First-principles data

Within TASK on r2SCAN geometries, 3C-SiC (F-43m) with Ga on 3.7% of the Si sites (1.8×10²¹ cm⁻³) (periodic array of neutral dopants, at the undoped r2SCAN lattice, no spin-orbit coupling) (remark: the same calculation in HSE06 missed its lab check) is found to have an optical effective mass of the holes of 0.734 m_e and a unscreened plasma energy of 1.83 eV. Within LAK on r2SCAN geometries, Si₃Ge (P-4m2) with a substitutional Al concentration of 2.5×10²⁰/cm³ (2.08% of Ge lattice sites) (ordered alloy supercell, periodic charge-neutral doping, pristine r2SCAN lattice constants, SOC not included) (remark: the same calculation in HSE06 missed its lab check) is found to have an optical effective mass of the holes of 0.339 m_e and a unscreened plasma energy of 1.01 eV.